DFT results

At the SOGGA level, Cu<sub>12</sub>Sn<sub>3</sub>Sb [Fmm2] (remark: doubtful: it includes the strain energy of another functional's geometry) shows a formation energy of 0.0 eV per atom.